Simulation summary

When CrRh2S4 (space group Fd-3m) is calculated with vdW-DF2, the net spin moment is 0.0 μ_B/atom.